r2SCAN+rVV10 gives a near-interface Si dangling bond backed by three Si, HfO2 on Si(001) (0.7 Å into the Si from interface 2, the lower (001) face of Si against HfO2, total charge 0, reaction: Si• + H2S → Si-SH + H) (remark: one path at one site in one model; the released atom ends up bonded, not free; not checked against measurements) a final-state energy relative to the isolated neutral dangling bond and gas-phase H2S of -0.97 eV.